Computed values

At the r2SCAN with HSE06 band edges level, the Ca<sub>Y</sub> defect in yttrium carbodiimide (Y<sub>2</sub>(CN<sub>2</sub>)<sub>3</sub>) [R-3c] (remark: further charges may be stable) shows a luminescence band width at 300 K for capture of an electron by the defect with charge 0 of 0.56 eV. According to r2SCAN with HSE06 band edges, Ti on Ta's site in BiTa7O19 [P-6c2] (site 12l at 0.03 0.33 0.16) has a luminescence band width at 300 K for capture of an electron by the defect with charge 0 of 0.70 eV. According to r2SCAN+rVV10 with HSE06 band edges, the W<sub>Nb</sub> defect in lithium hexachloroniobate (LiNbCl<sub>6</sub>) [R-3] (remark: The perfect crystal gains by a distortion that a defect or a carrier set off in another calculation, so it is probably unstable at 0 K, and these numbers are for the undistorted form) has an emission FWHM at 300 K for hole capture in charge state 0 of 0.43 eV. At the r2SCAN+rVV10 with HSE06 band edges level, the Te<sub>Zn</sub> defect in ordered ZnTe<sub>0.5</sub>Se<sub>0.5</sub> [P3m1] (site 1b at 1/3 2/3 0.47) shows a luminescence band width at 300 K for capture of an electron by the defect with charge +1 of 0.33 eV.